DFT results

r2SCAN+rVV10 predicts that (Al, P):Hf0.5Zr0.5O2, antipolar orthorhombic Pbca, Al/(all cations) = 6.25%, P/(all cations) = 6.25% (no applied stress, one SQS realization with cell contents Hf14Zr14Al2P2O64) has an effective coordination number of Al of 4.9, a mean bond length of Al of 1.920 Å, an effective coordination number of Hf of 6.6, a mean bond length of Hf of 2.126 Å, an effective coordination number of Zr of 6.5 and a mean bond length of Zr of 2.137 Å.
r2SCAN+rVV10 predicts that AlN in the NaCl (B1) structure containing 8.33% magnesium and 8.33% germanium on the metal sites (no applied stress, one SQS realization with cell contents Al40Mg4Ge4N48) has an effective coordination number of Al of 6.0, a mean bond length of Al of 2.025 Å, an effective coordination number of Ge of 5.9, a mean bond length of Ge of 2.006 Å, an effective coordination number of Mg of 6.0 and a mean bond length of Mg of 2.111 Å.
r2SCAN+rVV10 predicts that zinc blende AlN with Zn on 25% of the cation sites and Sn on 25% of the cation sites (stress-free, one quasi-random Al24Zn12Sn12N48 cell) has an effective coordination number of Al of 3.9, a mean bond length of Al of 1.898 Å, an effective coordination number of Sn of 4.0, a mean bond length of Sn of 2.056 Å, an effective coordination number of Zn of 3.9 and a mean bond length of Zn of 2.033 Å.
r2SCAN+rVV10 gives tetragonal P42/nmc ZrO2 with Al substituting 12.5% of the cation sites and charge-compensating vacancies on 3.12% of the O sites (on a (111) polar-phase template at +2% epitaxial strain, in its own energetically favored orientation, one Zr28Al4O62 quasirandom configuration) (remark: the tetragonal cell is distorted, and is tetragonal only on average) an effective coordination number of Al of 4.4, a mean bond length of Al of 1.838 Å, an effective coordination number of Zr of 6.4, a mean bond length of Zr of 2.145 Å, an effective coordination number of O of 3.0 and a mean bond length of O of 2.091 Å.
r2SCAN+rVV10 gives layered hexagonal (held flat) AlN with Ca on 8.33% of the cation sites and Hf on 8.33% of the cation sites (clamped to the wurtzite phase's (0001) plane at +2% biaxial strain, one quasi-random Al40Ca4Hf4N48 cell) an effective coordination number of Al of 3.8, a mean bond length of Al of 1.887 Å, an effective coordination number of Ca of 4.8, a mean bond length of Ca of 2.189 Å, an effective coordination number of Hf of 4.6 and a mean bond length of Hf of 2.055 Å.
r2SCAN+rVV10 predicts that antipolar Hf0.5Zr0.5O2 (orthorhombic, Pbca, No. 61) with site occupancies of 3.12% Al (cation) and 1.56% H (anion) (no applied stress, one SQS realization with cell contents Zr16Hf15AlO63H) has an effective coordination number of Al of 5.7, a mean bond length of Al of 1.974 Å, an effective coordination number of Hf of 6.9, a mean bond length of Hf of 2.134 Å, an effective coordination number of Zr of 6.8 and a mean bond length of Zr of 2.142 Å.
r2SCAN+rVV10 gives zinc blende AlN with Mg on 8.33% of the cation sites and V on 4.17% of the cation sites (stress-free, one quasi-random Al42Mg4V2N48 cell) an effective coordination number of Al of 3.9, a mean bond length of Al of 1.890 Å, an effective coordination number of V of 4.0, a mean bond length of V of 1.820 Å, an effective coordination number of Mg of 3.9 and a mean bond length of Mg of 2.034 Å.